Simulation summary

InAlP (In fraction 0.625)/In0.0625Al0.75Ga0.1875As heterojunction on GaAs(110)
functional: HSE06+SOC
conduction band step from In0.625Al0.375P to In0.0625Al0.75Ga0.1875As: 0.039 eV
valence band step from In0.0625Al0.75Ga0.1875As to In0.625Al0.375P: -0.238 eV
calculated energy gap of In0.625Al0.375P: 2.078 eV
calculated energy gap of In0.0625Al0.75Ga0.1875As: 1.879 eV

SiGe (Ge fraction 0.5)/SiGe (Ge fraction 0.25) heterojunction on Si0.5Ge0.5(001)
functional: HSE06+SOC
conduction band step from Si0.5Ge0.5 to Si0.75Ge0.25: -0.240 eV
valence band step from Si0.75Ge0.25 to Si0.5Ge0.5: 0.141 eV
calculated energy gap of Si0.5Ge0.5: 0.968 eV
calculated energy gap of Si0.75Ge0.25: 0.869 eV

gallium antimonide/InGaAs (In fraction 0.9375) heterojunction on GaSb(001)
functional: HSE06+SOC
conduction band step from GaSb to In0.9375Ga0.0625As: -0.892 eV
valence band step from In0.9375Ga0.0625As to GaSb: 0.544 eV
calculated energy gap of GaSb: 0.589 eV
calculated energy gap of In0.9375Ga0.0625As: 0.241 eV

BiAl0.75Lu0.25O3/KTa0.75Sb0.25O3 heterojunction on KTa0.75Sb0.25O3(001)
functional: a dielectric-dependent hybrid+SOC
remark: this method failed a lab check: barrier for electrons
conduction band step from BiAl0.75Lu0.25O3 to KTa0.75Sb0.25O3: 0.408 eV

AlSb/InAs0.9375Sb0.0625 on AlSb(001)
functional: HSE06+SOC
conduction band step from AlSb to InAs0.9375Sb0.0625: -1.469 eV
valence band step from InAs0.9375Sb0.0625 to AlSb: 0.062 eV
calculated energy gap of AlSb: 1.543 eV
calculated energy gap of InAs0.9375Sb0.0625: 0.137 eV

indium arsenide/In0.375Al0.625As0.25Sb0.75 heterojunction on GaSb(001)
functional: HSE06+SOC
conduction band step from InAs to In0.375Al0.625As0.25Sb0.75: 1.222 eV
valence band step from In0.375Al0.625As0.25Sb0.75 to InAs: -0.303 eV
calculated energy gap of InAs: 0.263 eV
calculated energy gap of In0.375Al0.625As0.25Sb0.75: 1.182 eV

InGaAs (In fraction 0.25)/Al0.0625Ga0.9375As0.375Sb0.625 heterojunction on InP(001)
functional: HSE06+SOC
conduction band step from In0.25Ga0.75As to Al0.0625Ga0.9375As0.375Sb0.625: 0.493 eV
valence band step from Al0.0625Ga0.9375As0.375Sb0.625 to In0.25Ga0.75As: -0.389 eV
calculated energy gap of In0.25Ga0.75As: 0.609 eV
calculated energy gap of Al0.0625Ga0.9375As0.375Sb0.625: 0.713 eV

InGaSb (In fraction 0.125)/AlGaSb (Al fraction 0.875) heterojunction on GaSb(001)
functional: HSE06+SOC
conduction band step from In0.125Ga0.875Sb to Al0.875Ga0.125Sb: 0.511 eV
valence band step from Al0.875Ga0.125Sb to In0.125Ga0.875Sb: 0.430 eV
calculated energy gap of In0.125Ga0.875Sb: 0.453 eV
calculated energy gap of Al0.875Ga0.125Sb: 1.394 eV